Relaxed structures from a DFT study of Cl on C's site next to interstitial C in SiC (P63mc)

They can include metastable forms and reference structures, such as a clean host or a free molecule. Learned potentials proposed many of the starting structures, and made any amorphous part.

A periodic cell (C80ClSi80, net moment 1 μB), relaxed in HSE06:
161
Lattice="-6.1558 10.6622 0 7.6948 -2.6655 -10.0772 -12.3116 -5.3311 0" pbc="T T T"
Si -4.62 -7.992 -10.065
Si 0.001 -5.33 -10.076
Si -9.232 0.001 -10.075
Si 6.144 0.001 -10.062
Si -7.695 2.667 -10.072
Si -1.525 2.667 -10.064
Si -3.071 5.332 -10.069
Si 0.007 5.333 -10.071
C 2.994 0.019 -8.262
C -6.208 -5.348 -8.155
C -3.066 -5.32 -8.197
C -7.7 -2.672 -8.187
C -4.617 -2.669 -8.189
C -1.538 -2.66 -8.198
C 1.527 -2.669 -8.191
C 4.59 -2.713 -8.227
C -9.237 -0.002 -8.188
C -6.163 -0.008 -8.192
C -3.088 -0.001 -8.197
C -0.025 0.004 -8.2
C -10.782 2.67 -8.17
C -7.699 2.663 -8.184
C -4.623 2.652 -8.195
C -1.536 2.659 -8.181
C 1.534 2.664 -8.189
C -6.153 5.329 -8.19
C -3.085 5.31 -8.19
C -0.003 5.326 -8.187
Si 4.456 -0.939 -7.702
Si -0.009 -3.558 -7.561
Si -3.068 -3.546 -7.56
Si -7.701 -0.895 -7.556
Si -4.62 -0.886 -7.559
Si -1.554 -0.885 -7.563
Si 1.492 -0.89 -7.57
Si -9.237 1.773 -7.553
Si -6.161 1.767 -7.559
Si -3.081 1.773 -7.56
Si -0.003 1.774 -7.556
Si 3.068 1.772 -7.57
Si -7.685 4.443 -7.553
Si -4.621 4.422 -7.562
Si -1.54 4.434 -7.556
Si 1.537 4.44 -7.558
Si -3.11 7.07 -7.567
Si -0.013 7.099 -7.557
Si -4.587 -6.206 -7.544
Si -6.158 -3.553 -7.548
C 4.075 -1.165 -5.845
C -9.227 -3.574 -5.668
C -3.037 -3.523 -5.67
C -6.108 -3.432 -5.669
C -10.766 -0.902 -5.663
C -7.7 -0.9 -5.663
C -1.561 -0.878 -5.666
C 1.444 -0.901 -5.67
C -4.601 -0.843 -5.666
C -12.342 1.732 -5.661
C -9.223 1.756 -5.663
C -6.162 1.757 -5.666
C -3.072 1.782 -5.665
C 0.003 1.774 -5.66
C -10.508 4.442 -5.654
C -7.614 4.436 -5.663
C -4.62 4.388 -5.669
C -1.537 4.423 -5.662
C -3.191 6.968 -5.676
C -6.17 7.097 -5.667
Cl -12.736 4.329 -5.609
Si -7.686 -2.67 -5.032
Si -4.552 -2.592 -5.022
Si -1.525 -2.648 -5.039
Si -9.228 -0.011 -5.039
Si -6.162 -0.008 -5.042
Si -3.076 0.021 -5.038
Si -0.045 0.003 -5.035
Si 2.936 0.005 -5.02
Si -4.626 2.636 -5.042
Si -10.741 2.651 -5.033
Si -7.686 2.661 -5.045
Si -1.535 2.659 -5.038
Si 1.543 2.66 -5.038
Si -3.106 5.244 -5.037
Si -6.116 5.321 -5.042
Si 0.003 5.301 -5.04
Si -9.086 5.371 -5.005
Si -1.703 7.795 -5.039
Si -4.654 7.976 -5.042
Si -5.476 -4.884 -4.732
C -9.234 0.001 -3.151
C -6.159 0.002 -3.155
C -13.867 2.664 -3.172
C -10.768 2.674 -3.153
C -7.695 2.666 -3.159
C -4.619 2.66 -3.153
C -6.133 5.336 -3.155
C -4.618 7.997 -3.151
C -9.231 -5.329 -3.147
C -10.769 -2.665 -3.147
C -7.688 -2.66 -3.147
C -4.593 -2.619 -3.123
C -12.308 -0.004 -3.149
C -3.067 0.014 -3.148
C 0 0.006 -3.143
C -1.534 2.667 -3.148
C -9.176 5.344 -3.114
C -3.074 5.317 -3.148
C -7.681 8.007 -3.146
C -12.259 5.383 -3.03
Si -10.774 -4.437 -2.507
Si -7.684 -4.429 -2.511
Si -12.311 -1.778 -2.512
Si -9.229 -1.773 -2.518
Si -6.146 -1.765 -2.511
Si -3.058 -1.757 -2.511
Si -13.848 0.879 -2.519
Si -10.772 0.891 -2.522
Si -7.695 0.892 -2.526
Si -4.619 0.885 -2.526
Si -1.535 0.897 -2.511
Si -3.077 3.545 -2.517
Si -15.395 3.555 -2.52
Si -12.308 3.568 -2.538
Si -9.221 3.564 -2.517
Si -6.16 3.559 -2.536
Si -7.658 6.23 -2.501
Si -4.605 6.217 -2.518
Si -10.699 6.265 -2.46
Si -6.15 8.893 -2.512
C -6.177 3.565 -0.652
C -10.775 -4.439 -0.616
C -12.317 -1.78 -0.614
C -9.231 -1.773 -0.628
C -6.154 -1.779 -0.619
C -13.852 0.886 -0.626
C -10.774 0.889 -0.629
C -7.696 0.892 -0.632
C -4.623 0.885 -0.636
C -1.543 0.891 -0.615
C -15.39 3.556 -0.626
C -12.318 3.55 -0.638
C -9.24 3.558 -0.626
C -3.087 3.551 -0.626
C -13.855 6.223 -0.618
C -10.747 6.229 -0.584
C -7.68 6.227 -0.612
C -4.613 6.221 -0.623
C -9.225 8.878 -0.627
C -6.152 8.892 -0.616
Si -10.768 -2.659 0
Si -12.31 0 0.001
Si -9.233 0.004 -0.007
Si -6.161 0 -0.005
Si -3.083 -0.017 -0.025
Si -13.852 2.665 -0.004
Si -10.779 2.667 -0.008
Si -7.706 2.669 -0.011
Si -4.651 2.675 -0.049
Si -12.307 5.33 -0.009
Si -6.152 5.333 -0.001
Si -3.079 5.328 0

A periodic cell (C80ClSi80, charge +1), relaxed in HSE06:
161
Lattice="-6.1558 10.6622 0 7.6948 -2.6655 -10.0772 -12.3116 -5.3311 0" pbc="T T T"
Si -6.156 -5.33 -10.072
Si 4.615 2.667 -10.076
Si 4.609 -2.637 -10.018
Si -9.207 -0.007 -10.015
Si -10.762 2.688 -10.019
Si -1.55 2.653 -10.043
Si 1.552 2.658 -10.041
Si -3.106 5.324 -10.019
Si -0.002 5.332 -10.011
C -3.112 0.025 -8.265
C 0.038 0.031 -8.264
C -3.088 -5.374 -8.244
C -6.155 -5.327 -8.181
C -7.698 -2.665 -8.184
C -4.652 -2.655 -8.244
C 1.577 -2.655 -8.241
C -6.157 -0.004 -8.195
C 3.083 0.006 -8.19
C -7.697 2.656 -8.194
C -4.624 2.658 -8.194
C -1.548 2.66 -8.164
C 1.551 2.667 -8.163
C -6.151 5.286 -8.247
C -1.537 -2.676 -8.143
C 4.622 -2.649 -8.145
C -9.219 -0.009 -8.144
C -10.773 2.67 -8.147
C -3.093 5.322 -8.147
C -0.002 5.326 -8.139
Si -3.192 -3.626 -7.686
Si 0.115 -3.628 -7.685
Si -1.537 -0.764 -7.731
Si -6.168 -3.552 -7.559
Si -4.617 -0.887 -7.585
Si 1.543 -0.883 -7.583
Si -6.158 1.77 -7.56
Si -3.091 1.78 -7.56
Si 0.008 1.788 -7.556
Si -7.698 4.43 -7.583
Si -4.626 -6.226 -7.545
Si -7.685 -0.895 -7.539
Si 4.618 -0.876 -7.538
Si -9.231 1.774 -7.54
Si 3.083 1.777 -7.544
Si -4.622 4.421 -7.548
Si -1.545 4.437 -7.528
Si 1.546 4.441 -7.529
Si -3.068 7.109 -7.542
Si 0 7.109 -7.528
Si -1.538 -2.711 -6.01
C -1.537 -0.764 -5.916
C -3.138 -3.608 -5.828
C -6.095 7.054 -5.827
C -7.693 -6.21 -5.651
C -9.227 -3.555 -5.654
C -6.142 -3.545 -5.66
C -7.684 -0.893 -5.651
C -4.605 -0.891 -5.683
C 1.531 -0.888 -5.682
C -9.232 1.777 -5.652
C -6.156 1.771 -5.666
C -3.088 1.781 -5.664
C 0.007 1.786 -5.659
C -10.77 4.443 -5.655
C -7.697 4.437 -5.684
C -4.63 4.437 -5.657
C -10.77 -0.887 -5.643
C -12.317 1.778 -5.644
C -1.547 4.442 -5.642
C -3.093 7.117 -5.649
Si -4.588 -2.66 -5.058
Si -3.078 0.007 -5.069
Si 0.003 0.009 -5.068
Si -9.224 5.33 -5.064
Si -6.17 5.331 -5.064
Si -4.645 8.004 -5.053
Si -6.149 -5.323 -5.037
Si -10.765 -2.662 -5.033
Si -7.686 -2.668 -5.035
Si -12.314 0 -5.029
Si -9.227 -0.001 -5.036
Si -6.148 -0.003 -5.04
Si 3.076 0 -5.038
Si -10.774 2.664 -5.035
Si -7.693 2.661 -5.044
Si -4.622 2.664 -5.039
Si -1.543 2.662 -5.034
Si -3.091 5.333 -5.033
Si -1.546 8.002 -5.036
Cl -1.539 -2.061 -4.091
C -9.242 -5.337 -3.153
C -9.229 -0.001 -3.151
C -13.862 2.667 -3.154
C -10.777 2.664 -3.15
C -7.69 2.668 -3.154
C -4.612 2.669 -3.156
C -12.305 5.335 -3.153
C -9.226 5.343 -3.161
C -6.165 5.345 -3.161
C -10.77 -2.666 -3.147
C -7.688 -2.671 -3.149
C -4.58 -2.669 -3.145
C -12.316 0 -3.144
C -6.143 -0.001 -3.149
C -3.072 -0.014 -3.126
C -0.004 -0.014 -3.126
C -1.541 2.658 -3.146
C -3.089 5.334 -3.147
C -4.655 7.995 -3.14
C -7.696 7.948 -2.556
Si -7.696 -4.453 -2.531
Si -10.775 -4.441 -2.52
Si -12.315 -1.78 -2.526
Si -9.229 -1.776 -2.527
Si -6.147 -1.784 -2.528
Si -13.86 0.891 -2.528
Si -10.771 0.885 -2.528
Si -7.691 0.886 -2.53
Si -4.606 0.9 -2.52
Si -1.538 0.888 -2.493
Si -15.398 3.549 -2.521
Si -12.322 3.558 -2.534
Si -9.237 3.554 -2.536
Si -6.144 3.558 -2.536
Si -3.076 3.557 -2.519
Si -10.767 6.218 -2.509
Si -4.625 6.22 -2.505
Si -7.696 6.124 -2.402
Si -3.162 -1.749 -2.309
Si -6.074 8.913 -2.307
C -10.771 -4.453 -0.631
C -12.315 -1.781 -0.635
C -9.233 -1.779 -0.629
C -6.154 -1.782 -0.633
C -13.862 0.894 -0.64
C -10.771 0.885 -0.629
C -7.692 0.889 -0.63
C -4.606 0.902 -0.63
C -1.537 0.882 -0.595
C -15.393 3.548 -0.623
C -12.326 3.559 -0.65
C -9.235 3.56 -0.644
C -6.137 3.568 -0.648
C -3.073 3.557 -0.624
C -13.854 6.204 -0.644
C -10.769 6.223 -0.61
C -4.623 6.226 -0.607
C -7.696 6.186 -0.531
C -9.28 8.911 -0.471
C -6.112 8.907 -0.47
Si -10.791 2.679 -0.055
Si -7.674 2.685 -0.054
Si -10.777 -2.683 -0.039
Si -7.694 -2.689 -0.043
Si -12.331 0.003 -0.042
Si -9.232 -0.005 -0.024
Si -6.136 0.006 -0.038
Si -13.853 2.665 -0.01
Si -4.61 2.675 -0.005
Si -15.39 5.323 -0.007
Si -12.316 5.327 -0.008

A periodic cell (C80ClSi80, net moment 0.5 μB), relaxed in HSE06:
161
Lattice="-6.1558 10.6622 0 7.6948 -2.6655 -10.0772 -12.3116 -5.3311 0" pbc="T T T"
Si -6.155 -5.332 -10.072
Si 4.614 2.667 -10.075
Si 4.61 -2.638 -10.018
Si -9.206 -0.008 -10.015
Si -10.762 2.688 -10.019
Si -1.551 2.651 -10.043
Si 1.552 2.657 -10.041
Si -3.108 5.322 -10.019
Si -0.001 5.331 -10.01
C -3.115 0.025 -8.264
C 0.041 0.033 -8.263
C -3.09 -5.376 -8.245
C -6.156 -5.327 -8.181
C -7.699 -2.666 -8.185
C -4.654 -2.656 -8.245
C 1.578 -2.656 -8.24
C -6.158 -0.004 -8.195
C 3.083 0.005 -8.19
C -7.696 2.657 -8.194
C -4.624 2.658 -8.195
C -1.549 2.658 -8.164
C 1.551 2.668 -8.164
C -6.151 5.284 -8.247
C -1.537 -2.678 -8.142
C 4.623 -2.65 -8.146
C -9.219 -0.008 -8.144
C -10.773 2.669 -8.148
C -3.093 5.322 -8.146
C -0.002 5.325 -8.139
Si -3.189 -3.626 -7.688
Si 0.112 -3.628 -7.688
Si -1.536 -0.767 -7.742
Si -6.169 -3.552 -7.559
Si -4.617 -0.887 -7.584
Si 1.544 -0.883 -7.583
Si -6.157 1.77 -7.562
Si -3.093 1.778 -7.561
Si 0.01 1.788 -7.556
Si -7.698 4.434 -7.582
Si -4.622 4.421 -7.552
Si -4.626 -6.227 -7.549
Si -7.685 -0.895 -7.542
Si 4.617 -0.876 -7.54
Si -9.23 1.775 -7.541
Si 3.082 1.776 -7.547
Si -1.545 4.437 -7.529
Si 1.545 4.442 -7.531
Si -3.066 7.11 -7.543
Si 0 7.108 -7.53
Si -1.539 -2.713 -6.022
C -1.536 -0.765 -5.921
C -3.14 -3.607 -5.83
C -6.093 7.056 -5.829
C -7.693 -6.209 -5.652
C -9.228 -3.554 -5.655
C -6.143 -3.544 -5.661
C -7.684 -0.891 -5.653
C -4.604 -0.89 -5.683
C 1.532 -0.887 -5.681
C -9.232 1.778 -5.653
C -6.155 1.773 -5.667
C -3.088 1.783 -5.665
C 0.007 1.787 -5.659
C -10.77 4.444 -5.657
C -7.696 4.439 -5.685
C -4.63 4.438 -5.66
C -3.091 7.118 -5.65
C -10.769 -0.886 -5.644
C -12.316 1.779 -5.645
C -1.547 4.443 -5.642
Si -4.589 -2.661 -5.058
Si -3.076 0.007 -5.072
Si 0.001 0.008 -5.07
Si -9.224 5.333 -5.066
Si -6.169 5.334 -5.065
Si -4.645 8.004 -5.054
Si -6.149 -5.322 -5.037
Si -10.765 -2.661 -5.033
Si -7.687 -2.666 -5.036
Si -12.314 0.001 -5.031
Si -9.227 0 -5.036
Si -6.147 -0.002 -5.041
Si 3.076 0.001 -5.04
Si -10.774 2.665 -5.036
Si -7.692 2.662 -5.044
Si -4.622 2.666 -5.041
Si -1.543 2.662 -5.034
Si -3.091 5.334 -5.034
Si -1.545 8.003 -5.037
Cl -1.543 -2.065 -4.096
C -9.241 -5.337 -3.154
C -9.229 -0.001 -3.151
C -6.143 -0.002 -3.151
C -13.861 2.667 -3.155
C -10.776 2.664 -3.151
C -7.689 2.668 -3.155
C -4.612 2.669 -3.157
C -12.305 5.335 -3.153
C -9.226 5.343 -3.162
C -6.164 5.345 -3.161
C -10.77 -2.666 -3.147
C -7.688 -2.67 -3.149
C -4.579 -2.669 -3.144
C -12.316 -0.001 -3.146
C -3.072 -0.014 -3.127
C -0.004 -0.015 -3.127
C -1.541 2.658 -3.146
C -3.089 5.333 -3.147
C -4.653 7.995 -3.14
C -7.695 7.949 -2.557
Si -7.696 -4.453 -2.531
Si -10.775 -4.444 -2.521
Si -12.316 -1.78 -2.525
Si -9.229 -1.777 -2.525
Si -6.145 -1.783 -2.528
Si -13.86 0.89 -2.528
Si -10.772 0.883 -2.527
Si -7.689 0.886 -2.53
Si -4.607 0.898 -2.52
Si -1.537 0.887 -2.495
Si -15.399 3.549 -2.52
Si -12.321 3.557 -2.533
Si -9.236 3.555 -2.536
Si -6.145 3.558 -2.535
Si -3.075 3.557 -2.519
Si -10.766 6.217 -2.511
Si -4.624 6.22 -2.507
Si -7.696 6.123 -2.402
Si -3.163 -1.748 -2.308
Si -6.072 8.914 -2.308
C -10.771 -4.454 -0.632
C -12.316 -1.783 -0.637
C -9.234 -1.78 -0.629
C -6.154 -1.783 -0.634
C -13.862 0.892 -0.641
C -10.773 0.882 -0.63
C -7.691 0.887 -0.631
C -4.606 0.901 -0.63
C -1.537 0.88 -0.597
C -15.392 3.547 -0.623
C -12.325 3.557 -0.649
C -9.235 3.558 -0.645
C -6.138 3.566 -0.647
C -3.073 3.556 -0.624
C -13.854 6.203 -0.645
C -10.769 6.221 -0.611
C -4.623 6.225 -0.609
C -7.696 6.184 -0.531
C -9.281 8.909 -0.47
C -6.112 8.906 -0.47
Si -10.788 2.675 -0.052
Si -7.677 2.681 -0.051
Si -10.779 -2.684 -0.038
Si -7.692 -2.689 -0.041
Si -12.33 0.001 -0.042
Si -9.231 -0.003 -0.019
Si -6.137 0.004 -0.037
Si -13.854 2.664 -0.009
Si -4.61 2.674 -0.004
Si -15.389 5.322 -0.007
Si -12.315 5.327 -0.008

A periodic cell (C80ClSi80, charge +1), relaxed in HSE06:
161
Lattice="-6.1558 10.6622 0 7.6948 -2.6655 -10.0772 -12.3116 -5.3311 0" pbc="T T T"
Si -4.618 -7.989 -10.061
Si -9.231 0.001 -10.074
Si 6.145 0.001 -10.067
Si -7.693 2.665 -10.075
Si -1.516 2.663 -10.058
Si -3.069 5.337 -10.064
Si 0.008 5.332 -10.073
C 2.989 0.022 -8.266
C -6.211 -5.346 -8.155
C -3.065 -5.32 -8.195
C -7.696 -2.671 -8.18
C -4.615 -2.668 -8.188
C -1.539 -2.661 -8.194
C 1.528 -2.67 -8.193
C 4.59 -2.717 -8.23
C -9.236 0 -8.187
C -6.162 -0.005 -8.195
C -3.086 0.001 -8.201
C -0.026 0.004 -8.202
C -10.78 2.678 -8.158
C -7.696 2.664 -8.187
C -4.621 2.651 -8.194
C -1.533 2.659 -8.18
C 1.536 2.665 -8.189
C -6.15 5.328 -8.194
C -3.083 5.309 -8.19
C -0.002 5.326 -8.189
Si 4.444 -0.941 -7.722
Si -6.154 -3.553 -7.559
Si -0.008 -3.559 -7.563
Si -3.069 -3.547 -7.561
Si -7.7 -0.891 -7.559
Si -4.619 -0.881 -7.569
Si -1.553 -0.884 -7.565
Si 1.49 -0.891 -7.573
Si -9.235 1.775 -7.555
Si -6.159 1.768 -7.561
Si -3.077 1.774 -7.561
Si 0 1.773 -7.555
Si 3.068 1.773 -7.571
Si -7.68 4.442 -7.562
Si -4.62 4.422 -7.562
Si -1.538 4.433 -7.555
Si 1.538 4.44 -7.56
Si -3.112 7.067 -7.568
Si -0.013 7.096 -7.557
Si -4.59 -6.194 -7.549
C 4.065 -1.18 -5.854
C -9.22 -3.578 -5.669
C -3.051 -3.53 -5.657
C -6.086 -3.432 -5.655
C -10.763 -0.903 -5.664
C -7.697 -0.897 -5.665
C -1.561 -0.88 -5.667
C 1.447 -0.904 -5.671
C -4.6 -0.829 -5.673
C -12.344 1.728 -5.658
C -9.225 1.766 -5.664
C -6.162 1.758 -5.668
C -3.069 1.783 -5.666
C 0.006 1.772 -5.66
C -7.608 4.432 -5.668
C -4.62 4.384 -5.671
C -1.536 4.422 -5.662
C -3.201 6.958 -5.678
C -6.174 7.095 -5.669
Cl -12.754 4.282 -5.641
C -10.523 4.489 -5.624
Si -10.768 -2.672 -5.038
Si -7.693 -2.66 -5.028
Si -4.542 -2.552 -5.04
Si -1.522 -2.646 -5.036
Si -9.231 -0.008 -5.04
Si -6.164 -0.001 -5.041
Si -3.069 0.028 -5.038
Si -0.042 0.002 -5.035
Si 2.936 0.002 -5.021
Si -10.743 2.65 -5.025
Si -4.624 2.635 -5.042
Si -7.683 2.659 -5.043
Si -1.532 2.658 -5.038
Si -3.107 5.237 -5.036
Si -6.108 5.321 -5.042
Si 0.004 5.295 -5.038
Si -9.055 5.363 -5.012
Si -1.718 7.771 -5.033
Si -4.658 7.974 -5.041
Si -5.59 -4.932 -4.781
C -9.231 0.002 -3.153
C -6.154 -0.001 -3.156
C -13.865 2.667 -3.173
C -10.765 2.672 -3.152
C -7.693 2.667 -3.16
C -4.616 2.659 -3.153
C -6.134 5.335 -3.155
C -4.616 7.995 -3.151
C -9.222 -5.331 -3.149
C -10.765 -2.666 -3.147
C -7.687 -2.658 -3.149
C -4.59 -2.649 -3.146
C -12.306 -0.006 -3.148
C -3.068 0.008 -3.149
C 0.004 0.005 -3.144
C -1.533 2.664 -3.147
C -3.073 5.316 -3.148
C -12.229 5.4 -3.051
C -9.187 5.354 -3.125
C -7.676 8.006 -3.147
Si -10.772 -4.437 -2.507
Si -7.684 -4.42 -2.513
Si -12.309 -1.781 -2.512
Si -9.231 -1.77 -2.518
Si -6.146 -1.769 -2.516
Si -3.051 -1.763 -2.517
Si -13.846 0.875 -2.516
Si -10.77 0.887 -2.52
Si -7.693 0.89 -2.523
Si -4.616 0.886 -2.526
Si -1.532 0.895 -2.51
Si -3.075 3.545 -2.517
Si -15.396 3.553 -2.519
Si -12.301 3.56 -2.542
Si -9.219 3.563 -2.518
Si -6.156 3.558 -2.535
Si -7.654 6.234 -2.501
Si -4.603 6.216 -2.515
Si -6.146 8.895 -2.509
Si -10.688 6.264 -2.419
C -6.177 3.566 -0.653
C -10.772 -4.44 -0.615
C -12.315 -1.781 -0.613
C -9.228 -1.774 -0.627
C -6.148 -1.78 -0.625
C -13.849 0.886 -0.625
C -10.772 0.89 -0.629
C -7.695 0.891 -0.631
C -4.621 0.885 -0.637
C -1.541 0.89 -0.614
C -15.39 3.555 -0.627
C -12.317 3.555 -0.645
C -9.237 3.56 -0.629
C -3.085 3.551 -0.625
C -13.848 6.22 -0.625
C -10.745 6.227 -0.571
C -7.679 6.226 -0.615
C -4.61 6.221 -0.62
C -9.227 8.875 -0.634
C -6.151 8.893 -0.613
Si -4.651 2.676 -0.054
Si -10.766 -2.66 -0.002
Si -7.69 -2.664 -0.003
Si -12.308 0 -0.002
Si -9.232 0.003 -0.005
Si -6.159 0 -0.007
Si -3.082 -0.019 -0.029
Si -13.853 2.665 -0.007
Si -10.776 2.668 -0.012
Si -7.703 2.669 -0.012
Si -12.309 5.327 -0.002
Si -6.15 5.332 -0.001
Si -3.076 5.328 0.001

A periodic cell (C80ClSi80, charge -1), relaxed in HSE06:
161
Lattice="-6.1558 10.6622 0 7.6948 -2.6655 -10.0772 -12.3116 -5.3311 0" pbc="T T T"
Si -4.62 -7.994 -10.069
Si -0.002 -5.33 -10.072
Si -4.615 -2.666 -10.076
Si 6.145 0 -10.062
Si -7.695 2.669 -10.07
Si 0.009 5.333 -10.07
C 2.997 0.018 -8.262
C -6.205 -5.349 -8.16
C -3.065 -5.319 -8.202
C -7.702 -2.674 -8.195
C -4.617 -2.671 -8.193
C -1.534 -2.658 -8.206
C 1.528 -2.669 -8.192
C 4.591 -2.713 -8.226
C -9.236 -0.004 -8.19
C -6.163 -0.011 -8.19
C -3.089 -0.004 -8.194
C -0.023 0.003 -8.201
C -10.782 2.665 -8.18
C -7.701 2.663 -8.182
C -4.623 2.651 -8.201
C -1.538 2.658 -8.187
C 1.535 2.664 -8.19
C -6.155 5.329 -8.187
C -3.085 5.309 -8.194
C -0.001 5.325 -8.186
Si 4.463 -0.939 -7.693
Si -0.009 -3.558 -7.56
Si -3.065 -3.544 -7.561
Si -7.7 -0.9 -7.555
Si -1.554 -0.887 -7.563
Si 1.496 -0.89 -7.569
Si -9.238 1.773 -7.552
Si -6.16 1.766 -7.56
Si -3.083 1.772 -7.563
Si -0.005 1.774 -7.559
Si 3.07 1.772 -7.571
Si -4.622 4.421 -7.564
Si -1.542 4.432 -7.56
Si 1.538 4.439 -7.558
Si -3.108 7.07 -7.568
Si -0.011 7.099 -7.558
Si -4.583 -6.214 -7.543
Si -6.159 -3.554 -7.541
Si -4.62 -0.894 -7.547
Si -7.69 4.444 -7.543
C 4.079 -1.161 -5.844
C -9.231 -3.573 -5.669
C -3.015 -3.513 -5.687
C -6.125 -3.435 -5.681
C -10.765 -0.903 -5.663
C -7.701 -0.904 -5.662
C -4.601 -0.863 -5.659
C -1.558 -0.876 -5.666
C 1.445 -0.9 -5.67
C -12.339 1.73 -5.663
C -9.22 1.748 -5.663
C -6.162 1.755 -5.667
C -3.073 1.779 -5.667
C 0.002 1.775 -5.663
C -10.501 4.408 -5.678
C -7.628 4.442 -5.657
C -4.621 4.388 -5.67
C -1.537 4.421 -5.664
C -3.183 6.97 -5.678
C -6.164 7.098 -5.667
Cl -12.722 4.346 -5.605
Si -7.679 -2.677 -5.036
Si -4.55 -2.647 -4.995
Si -1.522 -2.648 -5.042
Si -9.223 -0.014 -5.039
Si -6.157 -0.017 -5.044
Si -3.082 0.012 -5.04
Si -0.045 0.004 -5.036
Si 2.94 0.005 -5.021
Si -4.628 2.634 -5.045
Si -10.736 2.651 -5.039
Si -7.689 2.666 -5.047
Si -1.538 2.657 -5.041
Si 1.543 2.659 -5.039
Si -3.106 5.246 -5.04
Si -6.125 5.32 -5.044
Si 0.003 5.302 -5.043
Si -9.13 5.392 -4.986
Si -1.693 7.806 -5.045
Si -4.649 7.976 -5.044
Si -5.423 -4.857 -4.702
C -12.307 -0.004 -3.151
C -9.234 0 -3.151
C -6.161 0.004 -3.156
C -13.867 2.66 -3.174
C -10.768 2.674 -3.154
C -7.694 2.663 -3.161
C -4.619 2.659 -3.154
C -1.533 2.669 -3.151
C -6.127 5.337 -3.157
C -3.072 5.315 -3.151
C -4.614 7.997 -3.153
C -9.238 -5.328 -3.148
C -10.769 -2.664 -3.148
C -7.687 -2.661 -3.146
C -4.589 -2.583 -3.099
C -3.063 0.021 -3.15
C -0.001 0.007 -3.144
C -9.15 5.331 -3.097
C -7.68 8.007 -3.146
C -12.288 5.367 -3.021
Si -10.775 -4.438 -2.51
Si -7.684 -4.437 -2.51
Si -12.309 -1.776 -2.514
Si -9.227 -1.775 -2.52
Si -6.143 -1.761 -2.507
Si -3.059 -1.748 -2.505
Si -13.848 0.879 -2.523
Si -10.771 0.893 -2.525
Si -7.693 0.892 -2.531
Si -4.619 0.882 -2.529
Si -1.535 0.9 -2.514
Si -3.078 3.544 -2.52
Si -15.392 3.557 -2.522
Si -12.312 3.572 -2.537
Si -9.217 3.565 -2.516
Si -6.162 3.56 -2.539
Si -7.654 6.226 -2.498
Si -4.603 6.217 -2.523
Si -10.698 6.269 -2.529
Si -6.15 8.892 -2.515
C -6.177 3.565 -0.653
C -10.776 -4.439 -0.618
C -12.318 -1.78 -0.617
C -9.232 -1.773 -0.629
C -6.158 -1.778 -0.614
C -13.852 0.885 -0.629
C -10.774 0.888 -0.631
C -7.694 0.893 -0.635
C -4.622 0.883 -0.637
C -1.542 0.892 -0.619
C -12.317 3.545 -0.634
C -3.087 3.549 -0.629
C -15.388 3.556 -0.626
C -9.241 3.555 -0.623
C -13.86 6.226 -0.614
C -10.748 6.229 -0.609
C -7.678 6.229 -0.609
C -4.612 6.221 -0.628
C -9.219 8.88 -0.621
C -6.149 8.89 -0.62
Si -10.768 -2.659 0
Si -9.231 0.005 -0.011
Si -6.161 -0.002 -0.006
Si -3.081 -0.017 -0.023
Si -16.925 2.666 0
Si -13.85 2.663 -0.002
Si -10.78 2.665 -0.006
Si -7.707 2.669 -0.012
Si -4.65 2.674 -0.049
Si -12.302 5.334 -0.022
Si -9.228 5.337 0.001
Si -6.153 5.334 -0.002
Si -3.08 5.327 -0.003
Si -10.765 7.99 -0.003
